First-principles data

LC-ωPBE-D3(BJ)/SMD//B3LYP-D4 with no outer waters predicts that the aqueous conversion of [Sc(SO4)(H2O)5]⁺ (pentagonal bipyramidal, singlet, ligand bound by 2 sulfuryl O) to [Sc(SO4)(H2O)6]⁺ (capped trigonal prismatic, singlet, ligand bound by 1 sulfuryl O) (balanced by liquid water; ligand, in any protonation state: sulfate) (remark: not checked against measurements) has a standard-state Gibbs free energy change (25 °C) of 18.7 kJ/mol.